Computed values

## amorphous 1:2:1 indium-gallium-zinc oxide, O atom (bonded to 3 Ga at 1.84 to 1.92 Å), sample 2, generated by quenching, no defect introduced
r²SCAN results
remark: such values missed their lab check; a learned potential made the glass
¹⁷O QCC (C_Q): 4.27 MHz
EFG tensor asymmetry: 0.52

## indium zinc oxide (amorphous, 1 In per 1 Zn), O atom (bonded to 1 In and 3 Zn at 1.93 to 2.10 Å), sample 1, generated by quenching, no defect introduced
r²SCAN with semicore states results
remark: such values missed their lab check; a learned potential made the glass
¹⁷O QCC (C_Q): 1.63 MHz

## amorphous In-Ga-Zn oxide (In:Ga:Zn = 1:3:6), O atom (bonded to 1 Ga and 3 Zn; 3.18 Å from the defect) at interstitial H (charge -1; as a hydroxyl; nearest metals Ga at 2.4 Å, Zn at 2.5 Å, Zn at 2.6 Å, Zn at 2.7 Å and Ga at 2.9 Å)
r²SCAN results
remark: such values missed their lab check; a learned potential made the glass; metals trap two of the electrons, and in HSE06 such forms are almost never as stable as charge +1; includes a lasting rearrangement of the glass
¹⁷O QCC (C_Q): 3.48 MHz
EFG tensor asymmetry: 0.12

## amorphous 1:1:2 indium-gallium-zinc oxide, O atom (bonded to 2 In, 1 Ga and 1 Zn; 3.25 Å from the defect) at an O vacancy (charge 0; the missing O was bonded to 1 In, 1 Ga and 2 Zn; nearest metals Zn at 1.6 Å, In at 1.9 Å, Zn at 2.3 Å, Ga at 2.5 Å and Zn at 3.2 Å)
LAK on r²SCAN geometries results
remark: such values missed their lab check; a learned potential made the glass; it may ionize in a larger cell; includes a lasting rearrangement of the glass; the sign means little, as η is near 1
¹⁷O QCC (C_Q): -2.64 MHz

## amorphous 1:3:2 indium-gallium-zinc oxide, O atom (bonded to 1 In and 3 Zn; 3.24 Å from the defect) at interstitial H (charge -1; as a hydroxyl; nearest metals Ga at 2.4 Å, Zn at 2.6 Å, In at 3.0 Å, Ga at 3.1 Å and Zn at 3.3 Å)
r²SCAN results
remark: such values missed their lab check; a learned potential made the glass; metals trap two of the electrons, and in HSE06 such forms are almost never as stable as charge +1; includes a lasting rearrangement of the glass
¹⁷O QCC (C_Q): -3.15 MHz
EFG tensor asymmetry: 0.80

## amorphous 4:2:3 indium-gallium-zinc oxide, O atom (bonded to 2 In and 2 Zn; 2.88 Å from the defect) at an O vacancy (charge 0; the missing O was bonded to 3 In and 1 Zn; nearest metals In at 1.9 Å, In at 2.2 Å, Zn at 2.3 Å, In at 2.3 Å and Zn at 3.2 Å)
r²SCAN results
remark: such values missed their lab check; a learned potential made the glass; it may ionize in a larger cell
¹⁷O QCC (C_Q): 2.23 MHz
EFG tensor asymmetry: 0.52

## a-InGaZnO₄ at a low density of 5.24 g/cm³, O atom (bonded to 1 In and 2 Ga; 2.97 Å from the defect) at an O vacancy holding two H (charge 0; as two H on metals; the missing O was bonded to 2 Ga and 1 Zn; nearest metals Ga at 1.9 Å, Zn at 2.1 Å, Ga at 2.2 Å, In at 3.4 Å and Ga at 3.7 Å)
LAK on r²SCAN geometries results
remark: such values missed their lab check; a learned potential made the glass
¹⁷O QCC (C_Q): 2.84 MHz

## amorphous 3:1:2 indium-gallium-zinc oxide, O atom (bonded to 2 In and 2 Zn at 1.92 to 2.23 Å), sample 2, generated by quenching, no defect introduced
r²SCAN with semicore states results
remark: such values missed their lab check; a learned potential made the glass
¹⁷O QCC (C_Q): -1.78 MHz

## amorphous In-Ga-Zn oxide (In:Ga:Zn = 2:3:1), O atom (bonded to 4 In; 3.71 Å from the defect) at interstitial H (charge +1; as a hydroxyl; nearest metals In at 2.7 Å, In at 2.8 Å, In at 2.9 Å, In at 2.9 Å and In at 3.0 Å)
r²SCAN results
remark: such values missed their lab check; a learned potential made the glass; the sign means little, as η is near 1
¹⁷O QCC (C_Q): -2.37 MHz
EFG tensor asymmetry: 0.97

## indium gallium oxide (amorphous, 1 In per 5 Ga), O atom (bonded to 1 In and 2 Ga; 2.98 Å from the defect) at an O vacancy (charge 0; the missing O was bonded to 1 In and 3 Ga; nearest metals Ga at 1.3 Å, In at 2.2 Å, Ga at 2.4 Å, Ga at 3.0 Å and In at 3.5 Å)
r²SCAN results
remark: such values missed their lab check; a learned potential made the glass
¹⁷O QCC (C_Q): 4.58 MHz
EFG tensor asymmetry: 0.17

## indium gallium oxide (amorphous, 3 In per 1 Ga), O atom (bonded to 3 In and 1 Ga at 1.87 to 2.24 Å), sample 2, generated by quenching, no defect introduced
r²SCAN with semicore states results
remark: such values missed their lab check; a learned potential made the glass
¹⁷O QCC (C_Q): -2.54 MHz

## amorphous In-Ga-Zn oxide (In:Ga:Zn = 3:1:1), O atom (bonded to 2 In, 1 Ga and 1 Zn; 2.48 Å from the defect) at interstitial H (charge -1; as H on metal; nearest metals In at 1.8 Å, Zn at 1.9 Å, Ga at 2.7 Å, In at 2.9 Å and In at 3.3 Å)
HSE06 on r²SCAN geometries results
remark: such values missed their lab check; a learned potential made the glass; usually not the lowest form at this charge
¹⁷O QCC (C_Q): -3.60 MHz

## gallium zinc oxide (amorphous, 1 Ga per 5 Zn), O atom (bonded to 4 Zn; 3.02 Å from the defect) at interstitial H (charge -1; as a hydroxyl; nearest metals Zn at 2.4 Å, Zn at 2.4 Å, Zn at 2.6 Å, Zn at 2.6 Å and Zn at 2.7 Å)
r²SCAN results
remark: such values missed their lab check; a learned potential made the glass; metals trap two of the electrons, and in HSE06 such forms are almost never as stable as charge +1; includes a lasting rearrangement of the glass; the sign means little, as η is near 1
¹⁷O QCC (C_Q): -1.03 MHz
EFG tensor asymmetry: 0.98

## amorphous 2:1:1 indium-gallium-zinc oxide, O atom (bonded to 4 In; 2.90 Å from the defect) at an O vacancy (charge 0; the missing O was bonded to 2 In and 1 Ga; nearest metals In at 1.6 Å, In at 1.8 Å, In at 2.7 Å, Ga at 2.8 Å and Ga at 3.4 Å)
r²SCAN results
remark: such values missed their lab check; a learned potential made the glass
¹⁷O QCC (C_Q): 3.76 MHz
EFG tensor asymmetry: 0.69

## indium gallium oxide (amorphous, 1 In per 2 Ga), O atom (bonded to 2 In and 2 Ga at 1.92 to 2.32 Å), sample 2, generated by quenching, no defect introduced
r²SCAN with semicore states results
remark: such values missed their lab check; a learned potential made the glass
¹⁷O QCC (C_Q): 3.35 MHz

## indium zinc oxide (amorphous, 1 In per 2 Zn), O atom (of a hydroxyl; neighbours Zn at 1.95 Å (which has 4 O), Zn at 1.99 Å (4 O), Zn at 2.04 Å (4 O); H at 1.030 Å; 1.03 Å from the defect) at interstitial H (charge +1; as a hydroxyl; nearest metals Zn at 2.4 Å, Zn at 2.6 Å, Zn at 2.6 Å, Zn at 2.6 Å and Zn at 2.7 Å)
HSE06 on r²SCAN geometries results
remark: such values missed their lab check; a learned potential made the glass; the structure isn't a minimum in HSE06
¹⁷O QCC (C_Q): -3.03 MHz
EFG tensor asymmetry: 0.33

## amorphous 2:2:1 indium-gallium-zinc oxide, O atom (bonded to 2 In and 1 Zn; 3.84 Å from the defect) at interstitial H (charge -1; as a hydroxyl; nearest metals Zn at 2.4 Å, Zn at 2.5 Å, In at 2.8 Å, In at 2.9 Å and In at 2.9 Å)
r²SCAN results
remark: such values missed their lab check; a learned potential made the glass; metals trap two of the electrons, and in HSE06 such forms are almost never as stable as charge +1; includes a lasting rearrangement of the glass
¹⁷O QCC (C_Q): -3.83 MHz
EFG tensor asymmetry: 0.78

## amorphous In-Ga oxide (In:Ga = 2:1), O atom (bonded to 3 In and 1 Ga at 1.82 to 2.38 Å), defect-free, quenched sample 2
r²SCAN results
remark: such values missed their lab check; a learned potential made the glass; the sign means little, as η is near 1
¹⁷O QCC (C_Q): 2.89 MHz
EFG tensor asymmetry: 0.99

## amorphous In-Ga-Zn oxide (In:Ga:Zn = 10:1:1), O atom (bonded to 3 In at 2.06 to 2.18 Å), defect-free, quenched sample 3
HSE06 on r²SCAN geometries results
remark: such values missed their lab check; a learned potential made the glass; the sign means little, as η is near 1
¹⁷O QCC (C_Q): 4.77 MHz

## indium zinc oxide (amorphous, 1 In per 5 Zn), O atom (bonded to 1 In and 3 Zn; 3.02 Å from the defect) at interstitial H (charge +1; as a hydroxyl; nearest metals Zn at 2.5 Å, Zn at 2.5 Å, Zn at 2.6 Å, Zn at 2.7 Å and Zn at 2.8 Å)
LAK on r²SCAN geometries results
remark: such values missed their lab check; a learned potential made the glass; includes a lasting rearrangement of the glass; the sign means little, as η is near 1
¹⁷O QCC (C_Q): 2.23 MHz

## In₂O₃ in the amorphous phase, O atom (bonded to 3 In at 2.10 to 2.13 Å), sample 1, generated by quenching, no defect introduced
LAK on r²SCAN geometries results
remark: such values missed their lab check; a learned potential made the glass
¹⁷O QCC (C_Q): 3.97 MHz

## amorphous In-Ga-Zn oxide (In:Ga:Zn = 1:1:4), O atom (bonded to 1 In, 1 Ga and 2 Zn; 3.34 Å from the defect) at an O vacancy holding two H (charge 0; as two H on metals; the missing O was bonded to 1 In and 3 Zn; nearest metals Zn at 1.9 Å, Zn at 2.1 Å, Zn at 2.3 Å, In at 2.6 Å and Zn at 3.1 Å)
r²SCAN results
remark: such values missed their lab check; a learned potential made the glass
¹⁷O QCC (C_Q): -1.99 MHz
EFG tensor asymmetry: 0.62

## Ga₂O₃ in the amorphous phase, O atom (of a hydroxyl; neighbours Ga at 1.89 Å (which has 4 O), Ga at 1.99 Å (5 O); H at 0.985 Å; 0.98 Å from the defect) at interstitial H (charge +1; as a hydroxyl; nearest metals Ga at 2.4 Å, Ga at 2.5 Å, Ga at 2.8 Å, Ga at 3.3 Å and Ga at 3.3 Å)
LAK on r²SCAN geometries results
remark: such values missed their lab check; a learned potential made the glass; includes a lasting rearrangement of the glass; the sign means little, as η is near 1
¹⁷O QCC (C_Q): -5.96 MHz
EFG tensor asymmetry: 0.98

## amorphous 4:1:1 indium-gallium-zinc oxide, O atom (bonded to 4 In; 3.09 Å from the defect) at interstitial H (charge -1; as a hydroxyl; nearest metals In at 2.6 Å, In at 2.6 Å, Zn at 2.7 Å, In at 2.8 Å and In at 2.8 Å)
HSE06 on r²SCAN geometries results
remark: such values missed their lab check; a learned potential made the glass; metals trap two of the electrons, and in HSE06 such forms are almost never as stable as charge +1
¹⁷O QCC (C_Q): 2.77 MHz